{"formula": "Al4FeMn", "sg": "P4/mmm", "xc": "r²SCAN", "E_f [eV atom⁻¹]": -0.2}
{"formula": "Fe3Si", "sg": "Fm-3m", "xc": "OFR2", "E_f [eV atom⁻¹]": -0.3, "experiment": "formation enthalpy = -94.13 kJ/mol"}
{"formula": "Sc2SiTe", "sg": "R-3m", "xc": "r²SCAN", "E_f [eV atom⁻¹]": -1.1}
{"formula": "Sn4La10O3", "sg": "I4/mmm", "xc": "r²SCAN", "E_f [eV atom⁻¹]": -1.6}
{"formula": "MnHoO4", "sg": "I4_1/amd", "xc": "r2SCAN+rVV10", "E_f [eV atom⁻¹]": -2.7}
{"formula": "wurtzite-stannite Cu2CdGeS4", "sg": "Pmn21", "xc": "HSE06+D3", "E_f [eV atom⁻¹]": -0.5}
{"formula": "Sc4SbTe4", "sg": "C2/m", "xc": "r2SCAN+rVV10", "E_f [eV atom⁻¹]": -1.4}
{"formula": "BiAgKCl5", "sg": "C2/c", "xc": "HSEsol", "E_f [eV atom⁻¹]": -1.2}
{"formula": "Sn16ZnCd7Be8P32", "sg": "P-4", "xc": "r2SCANh", "E_f [eV atom⁻¹]": -0.2}
{"formula": "TiPt11S24", "sg": "R-3", "xc": "rev-vdW-DF2", "E_f [eV atom⁻¹]": -0.5}
{"formula": "Ga7ReB8F32", "sg": "P1", "xc": "HSEsol", "E_f [eV atom⁻¹]": -2.5}
{"formula": "Cd8Zn8OSe8S7", "sg": "P1", "case": "no spin", "xc": "r²SCAN", "E_f [eV atom⁻¹]": -0.8}
{"formula": "Sn23Rh36Os", "sg": "R3", "case": "treated as non-magnetic", "xc": "r²SCAN", "E_f [eV atom⁻¹]": -0.3}
{"formula": "Sr2PbAs2O8", "sg": "R-3m", "xc": "r²SCAN", "E_f [eV atom⁻¹]": -2.2}
{"formula": "CuCsS4", "sg": "P2_12_12_1", "xc": "r2SCAN+rVV10", "E_f [eV atom⁻¹]": -0.6}
{"formula": "NbNa16Rb8Sb7Se32", "sg": "I-42m", "xc": "HSEsol", "E_f [eV atom⁻¹]": -0.9}